Computed values

r2SCAN run on Rh₃RuZn₂ in #123, 99Ru Mössbauer parameters finished: isomer shift (IS) at the Ru site relative to Ru metal = -0.06 mm/s, eQV_zz(Ru) = -0.30 mm/s, Vzz at the Ru nucleus = -3.91 ×10²¹ V/m², electric field gradient asymmetry η at the ruthenium nucleus = 0.00
r2SCAN+rVV10 run on Rb3K3MgBr8 in R-3m finished: Vzz at the Rb nucleus = 3.23 ×10²¹ V/m², electric field gradient asymmetry η at the rubidium nucleus = 0.68, magnitude of CQ(Rb) = 10.4 MHz, Rb NQR frequency ν_NQR (highest line) = 5.60 MHz, Vzz at the K nucleus = 1.27 ×10²¹ V/m², electric field gradient asymmetry η at the potassium nucleus = 0.82
r2SCAN run on IrMg₄Pt₃ in #123 finished: Drude plasma energy ħΩ_p = 5.30 eV, root-mean-square Fermi velocity = 7.12 ×10⁵ m/s, ρλ = 14.4 ×10⁻¹⁶ Ω m², lowest free-carrier plasma energy = 5.24 eV, max. plasma freq. = 5.42 eV, ρλ along the most favorable axis = 12.9 ×10⁻¹⁶ Ω m²
r2SCAN+rVV10 run on Ba2SrPt in Cmmm finished: magnitude of CQ(Sr) = 55.2 MHz, Sr NQR frequency ν_NQR (highest line) = 9.20 MHz
r2SCAN shifted to the HSE06 gap run on CaLi₂Se₄Zr in #10 finished: long-wavelength refractive index = 2.67, clamped-ion dielectric permittivity ε(∞) = 7.12, index of refraction n for 589 nm light = 2.96, long-wavelength birefringence = 0.220, Δn at 589 nm = 0.363, lowest photon energy with direct absorption coefficient α_dir ≥ 1 μm⁻¹ = 1.50 eV
r2SCAN run on PSeZr in #71 finished: density of states at the Fermi energy = 0.12 per eV per atom
r2SCAN run on HoGa3 in R-3m finished: average QTAIM atomic volume of Ho = 16.2 Å^3, average QTAIM atomic volume of Ga = 19.5 Å^3
HSE06 run on LiMn₂O₁₀P₃ in #11 finished: calculated Eg = 5.67 eV
r2SCAN+rVV10 run on BaCdHSb in #129 finished: m*_DOS (electrons) = 0.26 mₑ, CB effective density of states at 300 K = 3.3e+18 cm^-3, spacing of the two lowest CBs = 1.53 eV, effective hole mass = 0.33 mₑ, density of states effective mass of holes = 0.40 mₑ, effective density of states in the valence band at 300 K = 6.3e+18 cm^-3
r2SCAN run on Al₉Co₂Y in #191 finished: density of states at the Fermi energy = 0.34 per eV per atom
r2SCAN+rVV10 run on Na2MgPuTe4 in P2/m finished: E(VB) − E(VB−1) in the spin channel of the valence-band maximum = 0.01 eV
r2SCAN+rVV10 run on Ba₆O₂Sb₃ in #139 finished: Ba 5d partial density of states at the Fermi level per eV per Ba atom = 0.18, Sb 5s partial density of states at the Fermi level per eV per Sb atom = 0.003, Sb 5p partial density of states at the Fermi level per eV per Sb atom = 1.58, O 2p partial density of states at the Fermi level per eV per O atom = 0.055
r2SCAN run on Ir₂PtV in #40 finished: density of states at the Fermi energy = 0.63 per eV per atom
r2SCAN+rVV10 run on Ba6P2I3Br in C2/m finished: barium 5p occupation number per atom = 6.0, band center ε_5p − EF of occupied Ba states = -14.76 eV, phosphorus 3p occupation number per atom = 5.0, band center ε_3p − EF of occupied P states = -2.30 eV, iodine 5p occupation number per atom = 5.7, band center ε_5p − EF of occupied I states = -5.47 eV
r2SCAN run on Fe₂TiV in #225 finished: average QTAIM atomic volume of Ti = 9.8 Å^3, average QTAIM atomic volume of V = 11.3 Å^3, average QTAIM atomic volume of Fe = 15.7 Å^3
r2SCAN+rVV10 run on C₉H₂₁P in #2 finished: VB1–VB2 splitting = 0.04 eV
r2SCAN run on Pd₄Th₃ in #148 finished: unscreened Drude plasma frequency ħω_p = 2.56 eV, lowest bare plasma energy over all polarisations = 2.29 eV, lowest-energy plasmon = 12.45 eV, localized surface plasmon resonance quality factor −ε1/ε2 at 633 nm = 0.12, solar-weighted absorptance of an optically thick sample = 42 %, VLT (10 nm film) = 30 %
r2SCAN+rVV10 run on CrCu₂Se₄ in #111 finished: elastic constant C11 = 91.8 GPa, elastic constant C12 = 17.7 GPa, elastic constant C13 = 10.6 GPa, elastic constant C33 = 35.0 GPa, elastic constant C44 = 8.1 GPa, elastic constant C66 = 17.4 GPa
r2SCAN run on La₂MgSi₃ in #69 finished: lanthanum 5d occupation number per atom = 2.4, band center ε_5d − EF of occupied La states = -2.11 eV, lanthanum 4f occupation number per atom = 0.1, band center ε_4f − EF of occupied La states = -1.78 eV, silicon 3p occupation number per atom = 3.0, band center ε_3p − EF of occupied Si states = -3.26 eV
r2SCAN+U run on O₅PVZn in #15 finished: mean atomic volume = 11.5 Å³/atom
r2SCAN+rVV10 run on Cl₈K₂Pb in #12 finished: m*_DOS (electrons) = 6.2 mₑ, CB effective density of states at 300 K = 3.9e+20 cm^-3, spacing of the two lowest CBs = 1.51 eV, effective hole mass = 13 mₑ, density of states effective mass of holes = 10 mₑ, effective density of states in the valence band at 300 K = 8.1e+20 cm^-3
r2SCAN run on Ag₄S₄Ti in #121 finished: m*_DOS (electrons) = 1.5 mₑ, CB effective density of states at 300 K = 4.7e+19 cm^-3, spacing of the two lowest CBs = 0.42 eV, effective hole mass = 1.3 mₑ, density of states effective mass of holes = 3.5 mₑ, effective density of states in the valence band at 300 K = 1.6e+20 cm^-3
r2SCAN run on BaGa₂Ir₂ in #139 finished: calculated Eg = 0.00 eV
r2SCAN run on Bi4Ge3O12 in I-43d finished: bulk modulus B = 57 GPa
r2SCAN+rVV10 shifted to the HSE06 gap run on Ba₃In₂P₄ in #15 finished: refractive index (589 nm, 35° from c) = 3.34, index of refraction at 35° to the a-axis for a wavelength of 589 nm = 3.52, real part of the refractive index for E ∥ b at 589 nm = 3.83
r2SCAN run on CuLaOTe in #129 finished: m*_DOS (electrons) = 0.60 mₑ, CB effective density of states at 300 K = 1.2e+19 cm^-3, spacing of the two lowest CBs = 0.40 eV, effective hole mass = 0.61 mₑ, density of states effective mass of holes = 1.7 mₑ, effective density of states in the valence band at 300 K = 5.6e+19 cm^-3
r2SCAN run on CaGaO₅Sb in #15 finished: mean atomic volume = 12.8 Å³/atom
r2SCAN run on Li2CaGeO4 in I-42m finished: elastic constant C11 = 224 GPa, elastic constant C12 = 51.5 GPa, elastic constant C13 = 66.8 GPa, elastic constant C33 = 92.1 GPa, elastic constant C44 = 59.2 GPa, elastic constant C66 = 41.8 GPa
r2SCAN run on Al₄AuSi₃Sr₂ in #115 finished: E_form = -0.37 eV/atom
r2SCAN run on CuIr₂Te₄ in #227 finished: density of states at the Fermi energy = 0.59 per eV per atom
r2SCAN+rVV10 run on Cl₅PuRb₂ in #62 finished: elastic constant C44 = 19.0 GPa, elastic constant C55 = 8.4 GPa, elastic constant C66 = 14.8 GPa
HSE06 run on Cl₈MgMn₂Pb in #10 finished: calculated direct gap Eg^dir = 4.77 eV, bandgap calculated with spin–orbit coupling (SOC) = 4.17 eV